Computed values

| formula | case | theory | remark | result |
|---|---|---|---|---|
| bare Ru(0001) vs. methylated a-SiO2 as a SiOCH model (2.8 nm⁻² Si-CH3, 1.4 nm⁻² OH) | initial uptake of (2,4-dimethylpentadienyl)(ethylcyclopentadienyl)ruthenium after the inhibitor acetylacetone (enol) (100 Pa; a full layer wherever it stays), precursor at 10 Pa | transition-state theory on r2SCAN+rVV10 (no better than guessing on published processes) | this method missed its lab check on sticking probabilities; first steps on ideal surfaces, not a film's selectivity; one patch of a glass that a learned potential made; the slab may have a lower form; this approach missed its lab check on selectivity; uptake on Ru(0001) may be too high; uptake on SiOCH may be too low | log10 of the uptake rate on Ru(0001) over that on SiOCH (250 °C) 0.2; log10 of the uptake rate on Ru(0001) over that on SiOCH (350 °C) -0.3 |
| amorphous InGaZnO4 | O atom (bonded to 1 In and 2 Ga; 2.78 Å from the defect) at an O vacancy holding two H (charge 0; as two H on metals; the missing O was bonded to 3 In and 1 Zn; nearest metals Zn at 1.9 Å, In at 2.2 Å, In at 2.2 Å, In at 2.3 Å and Zn at 3.0 Å) | LAK on r2SCAN geometries | such values missed their lab check; a learned potential made the glass | quadrupole coupling C_Q of ¹⁷O 3.24 MHz |